Simulation summary

MnPt8 (Immm, No. 71)
functional: r2SCAN
elastic stiffness C11: 387 GPa
elastic stiffness C12: 174 GPa
elastic stiffness C13: 204 GPa
elastic stiffness C22: 361 GPa
elastic stiffness C23: 216 GPa
elastic stiffness C33: 327 GPa

SrInBi (Pnma)
functional: r2SCAN+rVV10
shear modulus: 13.1 GPa
Young's modulus E: 34.3 GPa
Poisson ratio: 0.31
D_calc: 6.57 g/cm³
bulk modulus of elasticity: 29.7 GPa
universal elastic anisotropy index: 0.68

Ca7Sb3N2 (Cmmm, No. 65)
functional: r2SCAN
unscreened plasma energy of the conduction electrons: 1.94 eV
lowest bare plasma energy over all polarisations: 1.38 eV
energy of the lowest plasmon mode: 12.81 eV
total solar absorptance of an opaque surface: 73 %
VLT (10 nm film): 68 %
bandwidth of hyperbolic dispersion: 0.10 eV

CeCuSbH (P3m1, No. 156)
functional: HSE06
calculated Eg (direct): 1.26 eV